PdCuSb2 (P-3m1) was studied in WC, where its density of states within about 0.2 eV of the Fermi level equals 0.401 states/eV per atom and its mean Fermi velocity equals 7.791 10⁵ m/s.

Hf6NiGe2 (P-62m) (-0.5% uniaxial strain along [0001]) was studied in r2SCAN, where its density of states within about 0.2 eV of the Fermi level equals 0.776 states/eV per atom, its energy relative to the unstrained cell equals 0.186 meV/atom and its uniaxial stress, positive in tension equals -0.535 GPa.

HfCuZn6 intermetallic (P4/mmm) was studied in HISS, where its density of states within about 0.2 eV of the Fermi level equals 0.242 states/eV per atom.

Within vdW-DF-C09, MgW4AlC2 (P-6m2) is found to have a density of states within about 0.2 eV of the Fermi level of 0.562 states/eV per atom.

Within rVV10, rock-salt HfC (Fm-3m) (+1% uniaxial strain along [110]) is found to have a density of states within about 0.2 eV of the Fermi level of 0.142 states/eV per atom, a Drude plasma energy (mean over directions) of 3.507 eV, a resistivity times mean free path, ρλ (mean over directions) of 27.47 10⁻¹⁶ Ω m², an energy relative to the unstrained cell of 1.601 meV/atom and a uniaxial stress, positive in tension of 4.105 GPa.

Within N12-SX, beta1-Cu3Al (Fm-3m) is found to have a density of states within about 0.2 eV of the Fermi level of 0.218 states/eV per atom and a mean Fermi velocity of 14.29 10⁵ m/s.

Within SCAN+rVV10, Y2MoO2 (I4/mmm) (remark: not the ground state) is found to have a density of states within about 0.2 eV of the Fermi level of 0.126 states/eV per atom and a largest spin moment on one atom of 3.057 μB.

Within r2SCAN, Ta4SiCN2 (Pmm2) (remark: doubtful: the average over energy may be far from the value at the Fermi level itself, and can even change the other way) is found to have a density of states within about 0.2 eV of the Fermi level of 0.309 states/eV per atom.

Li5Cu3 intermetallic (P4/mmm) was studied in HSE06, where its density of states within about 0.2 eV of the Fermi level equals 0.292 states/eV per atom.

Ge3Si2C (P3m1) ((10-10) biaxial strain, ε = -0.5%) was studied in SCAN, where its density of states within about 0.2 eV of the Fermi level equals 0.066 states/eV per atom.

LaRu2SiP (I4mm) was studied in revTPSS, where its density of states within about 0.2 eV of the Fermi level equals 0.430 states/eV per atom.

Within HSE06, VRh intermetallic (Cmmm) ((100) biaxial strain, ε = +4.5%) is found to have a density of states within about 0.2 eV of the Fermi level of 0.352 states/eV per atom, a mean Fermi velocity of 2.933 10⁵ m/s, an energy relative to the unstrained cell of 73.54 meV/atom and a mean in-plane stress, positive in tension of 17.96 GPa.

Co2Fe7 intermetallic (P-31m) was studied in r2SCAN, where its density of states within about 0.2 eV of the Fermi level equals 1.521 states/eV per atom.

PtIr2Cu3 intermetallic (P-6m2) (lattice fixed to that of PtNi2Cu3) was studied in AM05, where its density of states within about 0.2 eV of the Fermi level equals 1.007 states/eV per atom.

Within HSE06, BaSrCu intermetallic (I4mm) is found to have a density of states within about 0.2 eV of the Fermi level of 0.917 states/eV per atom, a mean Fermi velocity of 4.010 10⁵ m/s, a shear modulus (Hill average) of 9.18 GPa, a Young's modulus (Hill average) of 23.04 GPa, an elastic constant C11 of 34.90 GPa and an elastic constant C12 of 6.56 GPa.

Cu2PtAl3 intermetallic (Cmmm) was studied in TM, where its density of states within about 0.2 eV of the Fermi level equals 0.262 states/eV per atom.